DFT results

Task: estimate the r2SCAN+rVV10 on rev-vdW-DF2 geometries result for an ordered monolayer of the phosphonic acid C12H11O3P (R-PO(OH)2 → RPO3H* + ½ H2, R = biphenyl-4-yl) on bare Ni(111) substrate (3.85 molecules per nm², 2 per cell) (remark: not checked against measurements; uncertain by about 0.2 μB).
Answer: spin moment change Δm_s of the FM slab on coating 0.1 μB per molecule

Task: estimate the r2SCAN+rVV10 on rev-vdW-DF2 geometries result for an ordered monolayer of the sulfonic acid C10H5F17O3S (R-SO3H → RSO3* + ½ H2, R = 1H,1H,2H,2H-perfluorodecyl) on bare Co(0001) substrate (3.17 molecules per nm², 1 per cell) (remark: not checked against measurements; uncertain by about 0.2 μB).
Answer: spin moment change Δm_s of the FM slab on coating 0.4 μB per molecule